[r2SCAN] Ni8FeS8 in Fm-3m: occupation n_3d per Ni atom = 8.7, band center ε_3d − E_F of occupied Ni states = -2.47 eV, occupation n_3d per Fe atom = 6.5, band center ε_3d − E_F of occupied Fe states = -2.95 eV, occupation n_3p per S atom = 4.6, band center ε_3p − E_F of occupied S states = -5.22 eV